According to ωB97X-D3(BJ), gas-phase ligand exchange between SiH(CH3)3 and Zn(C2H5)2 to form SiH(CH2CH3)(CH3)2 and Zn(C2H5)(CH3) has a Si-C distance (reacting bond in the first reactant) of 1.87 Å, a Si-C Mayer bond order (reacting bond in the first reactant) of 1.11, a Hirshfeld charge on the Si in the first reactant of 0.36 e, a Zn-C distance (reacting bond in the second reactant) of 1.96 Å, a Zn-C Mayer bond order (reacting bond in the second reactant) of 0.97 and a Hirshfeld charge on the Zn in the second reactant of 0.48 e.
According to ωB97M-V//ωB97X-D3(BJ), the gas-phase dissociation SnMeBr2⁺ → SnBr2⁺ + CH3 (remark: not checked against measurements) has a dissociation energy at 0 K of 2.94 eV.
At the rev-vdW-DF2//r2SCAN+rVV10 level, the reaction MoO2Br2 → MoOBr2(H)* + O* (in which its Mo-O bond parts, with what it took from the surface in brackets) on H/Si(100)-(2×1) at one H per dimer atom (1.18 nm² of surface per supercell) (remark: r2SCAN+rVV10 missed its lab check on barriers) shows an activation barrier (from the adsorbed state) of 0.83 eV, a transition-state energy (relative to the separated reactants) of 0.42 eV and a largest barrier from a minimum on the path itself of 1.02 eV.
At the HSE06 on r2SCAN geometries level, an In atom (bonded to 6 O; 2.91 Å from the defect) at interstitial H (charge -1; as a hydroxyl; nearest metals Zn at 2.5 Å, Zn at 2.5 Å, Zn at 2.7 Å, In at 2.9 Å and Zn at 3.1 Å) in non-crystalline In-Zn oxide of metal composition In:Zn = 1:2 (remark: such values missed their lab check, which had only other elements; a learned potential made the glass; it may ionize in a larger cell; metals trap two of the electrons, and in HSE06 such forms are almost never as stable as charge +1; includes a lasting rearrangement of the glass) shows a quadrupole coupling C_Q of ¹¹⁵In of 264 MHz.
According to ωB97X-D3(BJ), gaseous PCl2(NEtMe) (name: dichloro(ethylmethylamino)phosphine) has a zero-point energy of 3.159 eV.
According to r2SCAN, Al on the Ti site (Al_Ti) in Al3Ti (space group I4/mmm, no. 139) (D0_22 structure) has a relaxation volume (256-site supercell) of 1.9 Å³, a distance from the defect atom to the nearest Al atom of 2.75 Å and a Bader charge of the Al defect atom of 0.08 e.
At the PBEsol + dilute-defect thermodynamics level, Si on the Zr site (Si_Zr) in Zr2Si (space group I4/mcm, no. 140) (remark: not checked against measurements) shows an effective (Arrhenius) formation energy at 300 °C (stoichiometric crystal) of 2.44 eV, an effective (Arrhenius) formation energy at 300 °C (0.2 at.% excess Si) of 0.00 eV and an effective (Arrhenius) formation energy at 300 °C (0.2 at.% excess Zr) of 5.49 eV.
At the optB88-vdW//PBE0-D3(BJ) level, the gas-phase reaction Rh(hfac)(CO)2 → Rh(CO)2 + hfac (hfac: hexafluoroacetylacetonate) (remark: not checked against measurements) shows a reaction enthalpy at 298 K of 429.5 kJ/mol.
At the ωB97M-V//ωB97X-D3(BJ) level, dissociative ionization of gaseous Al(SiH3)2 to Al(SiH3)⁺ + SiH3 + 2e⁻ by electron impact (remark: not checked against measurements) shows a thermochemical threshold energy at 0 K of 8.88 eV.
According to r2SCAN on HSE06 geometries, F on O's site next to N on O's site in beta-Ga2O3 (space group C2/m) (charge +1, spin 1/2, on the O site with 3 Ga at a mean 1.91 Å and the O site with 3 Ga at a mean 1.87 Å, about C1 symmetry, nucleus: Ga with 1 N at 1.93 Å and 4 O at 1.94 to 2.08 Å, 1.93 Å from the atom with the most spin) has a net spin on the atom (in its Voronoi cell) of -0.005 electrons.
According to rev-vdW-DF2, splitting of Rh(CO)4* into co-products Rh(CO)3* and CO* on the (111) face of rhodium (remark: this method puts whole depositions too far uphill; a ligand is bound by another atom than usual) has a reaction energy (each species adsorbed separately) of -0.60 eV.
At the r2SCAN molecular dynamics level, one impact of a neutral 8 eV He atom on bare W(100) (incident along the normal, on a line that passes 1.18 Å from W at the top and 1.37 Å from W 1.5 Å below the top, slab at 0 K, depths below the host's highest atom, negative above it) (remark: one trajectory, not a mean) shows a kinetic energy of the slab (at 23.8 fs) of 0.21 eV, a kinetic energy of the slab (at 25.9 fs) of 0.30 eV, a kinetic energy of the slab (at 37.1 fs) of 0.83 eV, a kinetic energy of the slab (at 45.8 fs) of 0.84 eV, a kinetic energy of the slab (at 53.2 fs) of 0.70 eV and a kinetic energy of the slab (at 60.3 fs) of 0.54 eV.